Calculated properties

Q: What does HSE06@PBE give for KCaCO3F (P-6m2, no. 187) (-3.6% biaxial strain in the (0001) plane)?
A: The calculated VBM–CBM gap is 6.27 eV.

Q: What does DFT (PBEsol) give for MgZnGe2O6 (R3, no. 146) (+3% biaxial strain in the (0001) plane)?
A: The strain perpendicular to the (0001) plane is -1.856 %.

Task: estimate the DFT (PBE) result for Y2CaSe4 (P3m1, no. 156) (at 1.5 GPa).
Answer: calculated minimum direct band gap 0.500 eV

Q: What does DFT (PBE) give for Mn6AlSi (Pm-3)?
A: The near-Fermi-level density of states (DOS, window half-width ≈ 0.2 eV) is 1.398 states/eV per atom, the near-EF spin polarization is 33.30 % and the max. atomic spin moment ms is 0.503 Bohr magnetons.